crystal; case; method; remark; ionization potential (IP) [eV]
GaIn5Se2Te4; freestanding sheet, both in-plane lattice constants changed by +2%; GGA-PBE; -; 5.4
HfPtS2Se2; sheet, +1.6% biaxial strain in its plane; PBE0@PBE; doubtful; 6.7
InGaSSe; sheet; HSEsol; -; 6.4
cadmium chloride; freestanding sheet; vdW-DF2; -; 8.5
MoSeTe; freestanding sheet, both in-plane lattice constants changed by +0.5%; GGA-PBE; doubtful; 5.5
aluminum nitride; freestanding sheet, +1.6% uniaxial strain along the shortest lattice vector; PBE0@PBE; -; 6.6
molybdenum diselenide; freestanding sheet, using the MoS2 cell parameters; HSE06@PBE; -; 5.3
CoCl2; sheet, +1.5% uniaxial strain along a shortest lattice vector; r²SCAN; -; 7.0
copper(II) fluoride; freestanding sheet, using the AgF2 cell parameters; r²SCAN; -; 7.9
gallium selenide; freestanding sheet; GGA-PBE; -; 5.6
PbBr2; sheet; GGA-PBEsol; -; 6.9
ordered Sn0.5Si0.5SSe; freestanding sheet; GGA-PBEsol; doubtful; 5.9
BiPb3Sb5Te12; freestanding sheet; LDA; -; 5.4
CIPSe; freestanding sheet, +1% uniaxial strain along the shortest lattice vector; GGA-PBEsol; -; 5.0
ordered Hf0.5Zr0.5Se2; freestanding sheet, +3% uniaxial strain along the shortest lattice vector; r²SCAN; -; 6.0
ordered W0.5Mo0.5S2; freestanding sheet, both in-plane lattice constants changed by -2%; HSE06@PBE; -; 5.9